Computed values

* CsNa2H3 in Immm, No. 71: DFT (r2SCAN) computed band gap Eg 3.42 eV
* SmHS in P63/mmc, No. 194: DFT (r2SCAN) (remark: 4f levels left out) computed band gap Eg 2.50 eV